HfZrO4 (Pc), interstitial N, polar orthorhombic phase, Hf and Zr in alternate (001) planes, charge -3, on the O site with 2 Zr at 2.04 to 2.16 Å and 1 Hf at 2.13 Å, atom: N with 2 Hf at 2.07 to 2.14 Å, 2 Zr at 2.10 to 2.24 Å and 4 O at 2.32 to 2.53 Å, part of the defect
functional: DFT-r2SCAN
remark: metastable, as the same atoms form a lower defect
net Bader charge on N in the ground state: -1.60 e

beta-Si3N4 (P63/m), Ge_Si–V_N pair, charge -1, on the N site with 3 Si at 1.73 to 1.74 Å, atom: N with 2 Si at 1.69 to 1.70 Å and 1 Ge at 1.89 Å, 1.9 Å from the defect
functional: DFT-r2SCAN
remark: the vacancy's electrons may be shared out unevenly
net Bader charge on N in the ground state: -2.13 e
shift in the QTAIM atomic charge of N from its value in the defect-free crystal: 0.20 e

gaseous methylhydrazine (MeNHNH2), N atom (bonded to H, N and C), isolated molecule
functional: r2SCAN on r2SCAN+rVV10 geometries
N Bader charge (ground state): -0.76 e
Bader charge of N with the core hole (hole charge included): -0.84 e

amorphous Al2O3 with 7.2 OH per nm², N atom (in a molecule with no bond to the surface; bonded to H and 2 C; donating an H bond to O) of intact adsorbed pyrrole, coverage 0.90 per nm²
functional: r2SCAN on r2SCAN+rVV10 geometries
remark: one small patch, and a learned potential made the glass; the surface is metastable, as it has a lower form; a bond of the surface opens
N Bader charge (ground state): -1.40 e
Bader charge of N with the core hole (hole charge included): -1.28 e
change in adsorbate Bader electron population from the ground state to the core-hole state (overestimates electron transfer): 0.10

pristine TiN(100), N atom (bonded to 2 C and Zr, and to Ti of the surface; N-C 1.46 to 1.47 Å, N-Zr 2.33 Å, N-surface Ti 2.26 Å; one of 2 alike) of intact adsorbed ZrCp(NMe2)3, areal coverage of 0.86 per square nanometer
functional: r2SCAN on r2SCAN+rVV10 geometries
remark: the hole is probably overscreened in this small cell
Bader charge of N with the core hole (hole charge included): -1.21 e
change in adsorbate Bader electron population from the ground state to the core-hole state (overestimates electron transfer): 0.67

a-SiO2 (4.1 Si-CH3/nm²), N atom (in a molecule with no bond to the surface; bonded to 2 C) of intact adsorbed 1,2,4-triazole, areal coverage of 0.69 per square nanometer
functional: r2SCAN on r2SCAN+rVV10 geometries
remark: one small patch, and a learned potential made the glass
N Bader charge (ground state): -1.28 e
Bader charge of N with the core hole (hole charge included): -1.13 e
change in adsorbate Bader electron population from the ground state to the core-hole state (overestimates electron transfer): 0.10

hexagonal BN, N_B center, at the measured lattice, charge 0, atom: N with 3 B at 1.44 Å, 3.0 Å from the defect
functional: DFT-r2SCAN
net Bader charge on N in the ground state: -2.21 e
shift in the QTAIM atomic charge of N from its value in the defect-free crystal: 0.01 e

α-GaN, Al_Ga–V_Ga pair, charge state -3
functional: DFT-r2SCAN
atoms-in-molecules (AIM) charge of one nitrogen atom 3.5 Å from the defect's center: -1.58 e
Ga Bader charge averaged over 2 atoms located 4.1 Å from the center of the defect: 1.61 e

ZrO2(-111) (monoclinic, clean surface), N atom (in C9H24HfN3; bonded to 2 C and Hf) of the adsorbed product of the step Hf(NEtMe)4 → Hf(NEtMe)3* + NEtMe*, areal coverage of 0.75 per square nanometer
functional: r2SCAN on r2SCAN+rVV10 geometries
remark: the product may have lower forms
N Bader charge (ground state): -1.30 e
Bader charge of N with the core hole (hole charge included): -1.20 e
change in adsorbate Bader electron population from the ground state to the core-hole state (overestimates electron transfer): 0.23

rutile SnO2 (P42/mnm), N on O's site next to Ta on Sn's site, charge 0, atom: N with 1 Ta at 1.89 Å and 2 Sn at 2.06 to 2.09 Å, part of the defect
functional: DFT-r2SCAN
net Bader charge on N in the ground state: -1.49 e

gaseous bis(tert-butylimido)bis(dimethylamido)tungsten (W(NtBu)2(NMe2)2), N atom (bonded to 2 C and W; one of 2 alike), isolated gas-phase molecule
functional: r2SCAN on r2SCAN+rVV10 geometries
N Bader charge (ground state): -1.27 e
Bader charge of N with the core hole (hole charge included): -1.18 e

wurtzite AlN (P63mc), W_Al center, charge +3, atom: N with 1 W at 1.88 Å and 3 Al at 2.02 Å, 1.9 Å from the defect
functional: DFT-r2SCAN
net Bader charge on N in the ground state: -1.88 e
shift in the QTAIM atomic charge of N from its value in the defect-free crystal: 0.52 e

bare (0001)-oriented ruthenium surface, N atom (in NH2; bonded to 2 H, and to 2 Ru of the surface) of the adsorbed product of the step NH3 → NH2* + H* (NH3 dissociates at a bond to H), areal coverage of 0.99 per square nanometer
functional: r2SCAN on r2SCAN+rVV10 geometries
remark: the product may have lower forms
N Bader charge (ground state): -1.16 e
Bader charge of N with the core hole (hole charge included): -1.25 e
change in adsorbate Bader electron population from the ground state to the core-hole state (overestimates electron transfer): 0.62

bare cubic TaN(100), distorted, N atom (in N2; bonded to N, and to Ta of the surface) of reacted N2O (split into N2 (on Ta) and O (on Ta)), coverage 0.65 per nm²
functional: r2SCAN on r2SCAN+rVV10 geometries
remark: the thin slab distorts; the surface is metastable, as it has a lower form; other products may be lower
N Bader charge (ground state): -0.54 e
Bader charge of N with the core hole (hole charge included): -0.88 e
change in adsorbate Bader electron population from the ground state to the core-hole state (overestimates electron transfer): 1.06

monoclinic HfO2(010) sandwiched between TiN(001) electrodes with an excess of 3.7 O atoms/nm², N atom (bonded to 5 Ti at 2.03 to 2.22 Å; in the electrode's outer plane) in a stack
functional: DFT-r2SCAN
remark: one small model of the interface
N Bader charge (ground state): -1.68 e

bare Si(100), with buckled dimers (p(2×2)), N atom (bonded to 2 H and N, and to Si of the surface) of intact adsorbed N2H4, coverage 0.85 per nm²
functional: r2SCAN on r2SCAN+rVV10 geometries
remark: at best metastable, as a reacted form is lower
N Bader charge (ground state): -1.04 e
Bader charge of N with the core hole (hole charge included): -1.13 e
change in adsorbate Bader electron population from the ground state to the core-hole state (overestimates electron transfer): 0.28

one nitrogen atom introduced into the amorphous TiSi structure, in one cell, at the most stable site, with nearby atoms Si 1.85, Ti 2.08, Ti 2.09, Ti 2.10, Ti 2.14, Ti 2.16 Å away
functional: DFT-r2SCAN
remark: a learned potential made the glass
Bader charge QB of nitrogen: -2.02 e
rough estimate of the partial volume of nitrogen: 1.5 Å^3
maximum host-atom displacement (Ti atom): 0.36 Å

bare (110)-oriented molybdenum surface, N atom (bonded to 2 C and Hf, and to Mo of the surface; one of 3 alike) of intact adsorbed Hf(NMe2)4, areal coverage of 0.89 per square nanometer
functional: r2SCAN on r2SCAN+rVV10 geometries
N Bader charge (ground state): -1.28 e
Bader charge of N with the core hole (hole charge included): -1.22 e
change in adsorbate Bader electron population from the ground state to the core-hole state (overestimates electron transfer): 0.60
peak-to-peak variation of the initial-state nitrogen 1s shift among like atoms: 0.19 eV

HfO2 (amorphous, 6.7 surface OH per nm²), N atom (bonded to N and C, and to Hf of the surface) of intact adsorbed benzotriazole, areal coverage of 0.84 per square nanometer
functional: r2SCAN on r2SCAN+rVV10 geometries
remark: one small patch, and a learned potential made the glass
N Bader charge (ground state): -0.65 e
Bader charge of N with the core hole (hole charge included): -0.77 e
change in adsorbate Bader electron population from the ground state to the core-hole state (overestimates electron transfer): 0.18

bare amorphous InGaZnO4, N atom (bonded to 2 C and Hf, and to Ga of the surface) of intact adsorbed Hf(NMe2)4, coverage 0.86 per nm²
functional: r2SCAN on r2SCAN+rVV10 geometries
remark: one small patch, and a learned potential made the glass; partly dissociated, with a bond stretched by over 18%
N Bader charge (ground state): -1.28 e
Bader charge of N with the core hole (hole charge included): -1.21 e
change in adsorbate Bader electron population from the ground state to the core-hole state (overestimates electron transfer): 0.24

bare (111)-oriented copper surface, N atom (in N2; bonded to N) of reacted N2O (split into N2 (on Cu) and O (on Cu)), areal coverage of 1.14 per square nanometer
functional: r2SCAN on r2SCAN+rVV10 geometries
remark: other products may be lower
N Bader charge (ground state): 0.32 e
Bader charge of N with the core hole (hole charge included): -0.63 e
change in adsorbate Bader electron population from the ground state to the core-hole state (overestimates electron transfer): 1.01

CoSi2(111) without adsorbates, its outer trilayer consisting of one Co plane between two Si planes, N atom (in C2H6N; bonded to 2 C, and to Si of the surface) of reacted Sn(NMe2)4 (split into C6H18N3Sn (on Co and Si) and C2H6N (on Si)), areal coverage of 0.91 per square nanometer
functional: r2SCAN on r2SCAN+rVV10 geometries
remark: other products may be lower
N Bader charge (ground state): -1.53 e
Bader charge of N with the core hole (hole charge included): -1.34 e
change in adsorbate Bader electron population from the ground state to the core-hole state (overestimates electron transfer): 0.49

gaseous bis(1-dimethylamino-2-methyl-2-propoxo)germanium (Ge(dmamp)2), N atom (bonded to 3 C and Ge), isolated gas-phase molecule
functional: r2SCAN on r2SCAN+rVV10 geometries
N Bader charge (ground state): -1.15 e
Bader charge of N with the core hole (hole charge included): -1.15 e

pristine RuAl(110), N atom (bonded to 2 Ru and Al of the surface) of reacted NF3 (split into N (on Al and Ru) and 3 × F (on Al and Ru)), areal coverage of 1.00 per square nanometer
functional: r2SCAN on r2SCAN+rVV10 geometries
remark: other products may be lower
N Bader charge (ground state): -1.06 e
Bader charge of N with the core hole (hole charge included): -1.05 e
change in adsorbate Bader electron population from the ground state to the core-hole state (overestimates electron transfer): 0.99

gaseous tris(dimethylamido)bismuth (Bi(NMe2)3), N atom (bonded to 2 C and Bi; one of 3 alike), isolated gas-phase molecule
functional: r2SCAN on r2SCAN+rVV10 geometries
N Bader charge (ground state): -1.24 e
Bader charge of N with the core hole (hole charge included): -1.17 e
peak-to-peak variation of the initial-state nitrogen 1s shift among like atoms: 0.08 eV

clean (010) face of orthorhombic NiSi (Pnma, shortest axis b), N atom (bonded to 2 C and Si) of intact adsorbed SiH2(NMe2)2, areal coverage of 0.89 per square nanometer
functional: r2SCAN on r2SCAN+rVV10 geometries
remark: the thin slab distorts; the surface is metastable, as it has a lower form; the hole is probably overscreened in this small cell
Bader charge of N with the core hole (hole charge included): -1.34 e
change in adsorbate Bader electron population from the ground state to the core-hole state (overestimates electron transfer): 0.58